First-principles data

Q: What does PBEsol on HSE06 geometries give for a Si dangling bond (backed by three O) with added O (charge -1; 3.0 Å into the amorphous SiO2 from the interface; nearest its centre are O at 0.8 Å, Si at 0.8 Å and H at 1.6 Å) in a stack of SiO2/Si(001) interface (remark: atoms' shifts narrowly missed their lab check; one small model of the interface; a bond of the stack has broken)?
A: The defect-induced initial-state ΔEB(O 1s) for one atom at a distance of 4.2 Å from the defect center is -0.54 eV, the defect-induced initial-state ΔEB(O 1s) for one atom at a distance of 4.3 Å from the defect center is -0.53 eV, the defect-induced initial-state ΔEB(Si 2p) for one atom at a distance of 4.4 Å from the defect center is -1.72 eV and the defect-induced initial-state ΔEB(O 1s) for one atom at a distance of 4.4 Å from the defect center is -0.41 eV.

Task: estimate the PBEsol on HSE06 geometries result for an O vacancy (charge +1; spin moment 1 μB; 1.5 Å into the monoclinic HfO2 from the interface; nearest its centre are Hf at 2.2 Å, Hf at 2.2 Å and O at 2.4 Å) in a stack of (001)-oriented monoclinic HfO2 on amorphous SiO2 (remark: atoms' shifts narrowly missed their lab check; one small model of the interface).
Answer: defect-induced initial-state O 1s binding-energy shift for one atom 3.0 Å from the defect center (higher-valued of 2 site types at that distance) 0.32 eV, initial-state O 1s BE shift due to the defect for the atom with the lower of 2 distinct values 3.3 Å from its center 0.27 eV, defect-induced initial-state O 1s binding-energy shift for one atom 3.3 Å from the defect center (higher-valued of 2 site types at that distance) 0.42 eV, average initial-state O 1s BE shift due to the defect for 2 atoms 3.5 Å from its center 0.35 eV, defect-induced initial-state ΔEB(Hf 4f) for one atom at a distance of 3.5 Å from the defect center 0.36 eV and defect-induced initial-state ΔEB(O 1s) for one atom at a distance of 3.6 Å from the defect center 0.30 eV

Q: What does PBEsol on r²SCAN geometries give for Al on Hf's site (3.1 Å into the amorphous HfO2 from the electrode's outer plane; nearest its centre are Al at 0.0 Å, O at 1.8 Å and O at 1.8 Å) in a stack of sandwich of non-crystalline HfO2 between TiN(001) slabs (oxygen content raised by 5.2 atoms per nm²) (remark: atoms' shifts narrowly missed their lab check; one small model of the interface; the stack has a lower, rebuilt form; includes a wider rearrangement of the stack)?
A: The average initial-state O 1s BE shift due to the defect for 2 atoms 1.8 Å from its center is -0.29 eV, the initial-state ΔBE(O 1s) due to the defect (avg. of 2 atoms, lower ΔBE of 2 site types 1.9 Å from defect center) is -0.12 eV, the defect-induced initial-state O 1s binding-energy shift for one atom 1.9 Å from the defect center (higher-valued of 2 site types at that distance) is 0.01 eV, the defect-induced initial-state ΔEB(Hf 4f) for one atom at a distance of 3.1 Å from the defect center is 0.09 eV, the defect-induced initial-state ΔEB(Hf 4f) for one atom at a distance of 3.2 Å from the defect center is 0.04 eV and the defect-induced initial-state ΔEB(Hf 4f) for one atom at a distance of 3.3 Å from the defect center is -0.04 eV.